Crystal; Symmetry; System; Theory; Remark; Result
hexagonal lanthana; -; C_La center, net spin moment: 1 μB for charge +2, 0 μB for charge +1; HSE06 hybrid DFT; "the same atoms are lower as another defect; the host also self-traps holes; from an extrapolated curve; such barriers missed their lab check, and real ones can be far lower"; "classical hole-capture energy barrier from the crossing of the configuration-coordinate curves, initial charge +1 0.06 eV; Marcus barrier for hole capture in charge state +1 0.08 eV"
interstitial Cl near the Si4O5N2/Si(001) interface; -; 0.1 Å into Si from interface 2, 1 Si bonds at q = +1, 1 Si bonds at q = -1; r2SCAN meta-GGA; "one site in one model; includes a wider rearrangement of the stack; the defect moves or rebonds away from this site; not converged with the cell's size; the same calculation in HSE06 missed its lab check"; (+1/-1) charge transition level above the Si VBM 0.47 eV
Al substituting for Si at the (211) twin boundary in C11b MoSi2; -; substituting on the most compressed Si site, one solute atom per 0.85 nm²; r2SCAN meta-GGA; not checked against measurements; E_seg vs. substitutional solute in bulk MoSi2 (E_seg < 0: segregation favored) 0.28 eV
wurtzite-type AlN with magnesium substituted on 16.7% and titanium on 16.7% of the cation sites; -; (0001)-oriented film at +2% epitaxial strain, biaxial, one Al32Mg8Ti8N48 special quasirandom structure, uniform switching through the hexagonal layered (h-BN-type) phase; r2SCAN+rVV10; -; "V_TS per cation 19.75 Å³; c/a ratio at the saddle point 1.329; calculated band gap (at the transition state) 0.66 eV"
gallium(III) nitride; P63mc, No. 186; N recoil, wurtzite, PKA bonded to 4 Ga, 192-atom supercell at 0 K, launched toward a bonded neighbor about 3° off that bond axis, 3° from the direction to a bonded neighbor, 71° from the c axis, impact parameter 0.1 Å with the Ga atom 1.9 Å ahead, single trajectory at a PKA energy of 29.7 eV; r2SCAN molecular dynamics; -; "E_pot(t = 294.33 fs) − E_pot(perfect crystal) 17.05 eV; E_pot(t = 438.19 fs) − E_pot(perfect crystal) 14.49 eV"
amorphous ternary oxide containing indium and gallium in a mole ratio of 1 to 2; -; "O atom (bonded to 2 In and 2 Ga; 2.29 Å from the defect) at an O vacancy holding one H (charge -1; as H on metal; the missing O was bonded to 1 In and 3 Ga; nearest metals Ga at 1.7 Å, Ga at 1.9 Å, Ga at 2.2 Å, In at 2.5 Å and Ga at 3.4 Å)"; LAK on r2SCAN geometries; "such values missed their lab check; a learned potential made the glass; it may ionize in a larger cell; metals trap two of the electrons, and in HSE06 such forms are almost never as stable as charge +1"; nuclear quadrupole coupling constant C_Q of ¹⁷O 2.25 MHz
N-doped tetragonal (P42/nmc) Hf0.5Zr0.5O2 with N on 3.12% of anion sites and charge-compensating O vacancies on 1.56% of O sites; -; polar-phase (111) in-plane lattice, ε_∥ = -2%, this phase in its lowest-energy epitaxial orientation, single quasirandom Hf16Zr16O61N2 supercell; r2SCAN meta-GGA; "not checked against measurements; the tetragonal cell is distorted, and is tetragonal only on average"; direction-averaged optical permittivity 4.77
amorphous ternary oxide containing gallium and zinc in a mole ratio of 1 to 5; -; O atom (bonded to 2 Ga and 2 Zn at 1.88 to 2.18 Å), non-defective cell, melt-quench realization 4; LAK on r2SCAN geometries; "such values missed their lab check; a learned potential made the glass; the sign means little, as η is near 1"; nuclear quadrupole coupling constant C_Q of ¹⁷O 2.39 MHz
bulk HfF4; C2/c; etch reaction HfF4(s) + 2 iPrOH(g) → HfF2(OiPr)2(g) + 2 HF(g); ωB97M-V//r2SCAN+rVV10; only r2SCAN+rVV10 has a lab check's verdict; energy change of the overall reaction per etched atom 3.45 eV
bixbyite yttria; -; nearest-neighbor Zr_Y–Al_Y pair, charge 0, spin 1/2, on the Y site with 6 O at a mean 2.28 Å and the Y site with 6 O at a mean 2.28 Å, about C1 symmetry, nucleus: Y with 6 O at 2.24 to 2.39 Å, 3.84 Å from the atom with the most spin; DD-PBE0 on HSE06 geometries; -; local spin population from Voronoi analysis 0.115 electrons
heterobilayer of SnSSe over ZrS2, stacked AbC AcB, with atomic planes Se, Sn, S from the bottom up in the upper layer; -; atomic planes listed from the bottom, A/B/C for anions, layers strained to share one in-plane unit cell; DFT-LDA; not checked against measurements; "valence band edge referenced to the upper vacuum level -6.286 eV; conduction band minimum relative to the top vacuum level -5.677 eV"
Nb adatom on Ir(100); -; -; RPBE; the same calculation in r2SCAN+rVV10 missed its lab check on barriers; "lowest hopping diffusion barrier 1.186 eV; exchange-mechanism migration barrier of the adatom at the surface 1.135 eV"
clean (110) surface of copper; -; Cl atom (bonded to 2 Cu of the surface) of the adsorbed product of the step SiH2Cl2 → SiH2Cl* + Cl*, surface concentration Γ = 0.93 nm⁻²; RPBE ΔSCF on r2SCAN+rVV10 geometries; "its lab check passed, but had no case like this; the product may have lower forms"; Cl 2p3/2 BE (vs. E_F, one-point calibration to experiment) 198.10 eV
corundum (aluminum oxide); -; nearest-neighbor Mg_Al–C_Al pair, charge +3, spin 3/2, about C1 symmetry, nucleus: O with 3 Al at 1.86 to 2.00 Å, 2.77 Å from the atom with the most spin; r2SCAN on HSE06 geometries; the ground state is unsure; "oxygen-17 quadrupole coupling constant (QCC) -9.32 MHz; local spin population from Voronoi analysis 0.642 electrons"
uncharged 180° domain wall in the NbOI2-prototype NbOCl2 monolayer; -; at +4% strain along the metal-oxygen chain axis with the other axis held, started within a pair of chains, two walls per 4 cells; DFT-LDA; "not checked against measurements; the wall may be at a saddle, and functionals differ widely"; "domain wall energy (negative if stripe domains are favored) 1.58 meV/Å; wall width from the steepest gradient between rows 2.9 Å; peak polar displacement between the walls normalised to that of the uniformly polarised layer 1"
(Sc, W) co-doped monoclinic Hf0.5Zr0.5O2 (P21/c) with 12.5% Sc and 6.25% W on the cation sites; -; no applied stress, one SQS realization with cell contents Hf13Zr13Sc4W2O64; DFT-LDA; not checked against measurements; "smallest of the three pseudocubic lattice parameters 5.046 Å; middle pseudocubic lattice parameter 5.142 Å; pseudocubic long-axis length 5.199 Å"
Ge on Si's site near the interface of SiO2 on Si0.75Ge0.25(110) strained to Si; -; z = 2.0 Å into a-SiO2 (z = 0 at interface 1), bonding neighbors: 4 O; HSE06 hybrid DFT; "one site in one model; shallow levels aren't counted"; charge state stable throughout the band gap of Si0.75Ge0.25 0.00 e
YAG (yttrium aluminum garnet); -; Ce_Al center, substitutional site 16a, coordination number 6 with O ligands, mean bond length at the site 1.92 Å; HSE06 hybrid DFT; not checked against measurements; "ZPL for capture of a valence-band hole (initial charge state 0) 3.75 eV; reorganisation energy λ for hole capture by a centre of charge 0 1.19 eV; ⟨ħω⟩ (h⁺ capture, initial q = 0) 78 meV; S (Huang–Rhys, lower bound) for h⁺ capture at q = 0 15.2; classical activation energy for non-radiative capture of a hole by the defect with charge 0 1.38 eV; E_em (radiative h⁺ capture, initial charge 0) 2.56 eV"
Ge(100)-(2×1), with one H on each dimer atom; -; reaction Ge-H* + MgCp2 → Ge-Mg(C5H5)* + CpH (ligand exchange on a hydrogen-ended surface), 1.28 nm² cell; transition-state theory on ωB97M-V//r2SCAN+rVV10; not checked against measurements; "lg(k/s⁻¹), adsorbed state → TS, at 100 °C -5.9; lg(k/s⁻¹), adsorbed state → TS, at 200 °C -1.9; lg(k/s⁻¹), adsorbed state → TS, at 300 °C 0.7; lg(k/s⁻¹), adsorbed state → TS, at 400 °C 2.6"
MgZnO2 (Pmc21) with Ga replacing 12.5% of the Zn atoms, i.e. 2.6×10²¹ Ga atoms per cm³; -; atomically ordered alloy, neutral dopants on a regular lattice, r2SCAN cell of the dopant-free crystal, SOC off; LAK on r2SCAN geometries; not checked against measurements; "valence band edge shift due to doping (lowest split component) -0.481 eV; spectral weight in the lowest-energy level arising from valence band edge splitting 10 %; ΔE on doping of the 2nd-lowest split VBM level -0.066 eV; spectral weight carried by the second-lowest component of the split valence band maximum 78 %"
osmium monosilicide; Pm-3m, No. 221; free-standing (110) slab, 3.95 nm thick,, at 300 K, for charge transport in the [1-10] direction in a slab of 19 atomic planes; RPBE on rescaled r2SCAN geometries; not checked against measurements; "Sharvin conductance per unit width with E_F shifted by -0.2 eV 23.2 G₀/nm; Sharvin conductance per unit width with E_F shifted by -0.1 eV 21.9 G₀/nm; Sharvin conductance per unit width with E_F shifted by +0.1 eV 19.3 G₀/nm; Sharvin conductance per unit width with E_F shifted by +0.2 eV 20.1 G₀/nm"
an O vacancy near the interface of amorphous La2O3 on amorphous SiO2; -; 3.3 Å into the amorphous SiO2 from interface 1, at a site bonded to 2 Si; HSE06 hybrid DFT; "one site in one model; this method missed its lab check; includes rebonding"; ΔQ between the relaxed geometries of charge states +2 and 0 13.1 amu^½ Å
prereaction complex for the ligand exchange RuCl4(g) + SiH(CH3)3(g) → RuHCl3(g) + SiCl(CH3)3(g); -; singlet state; ωB97X-D3(BJ); -; "Si-Cl bond distance (bond that forms during the reaction) 3.41 Å; Mayer bond index of the Si-Cl bond that the reaction creates 0.03"
gaseous MoF3(NH2); -; name: amidotrifluoromolybdenum; binary-encounter-Bethe (BEB) theory on G0W0 levels//ωB97X-D3(BJ); not checked against measurements; "electron-impact ionisation rate coefficient for Maxwellian electrons at kT = 2 eV 1.8e-16 m³/s; electron-impact ionisation rate coefficient for Maxwellian electrons at kT = 3 eV 1.5e-15 m³/s; electron-impact ionisation rate coefficient for Maxwellian electrons at kT = 5 eV 1.1e-14 m³/s; electron-impact ionisation rate coefficient for Maxwellian electrons at kT = 10 eV 6.1e-14 m³/s"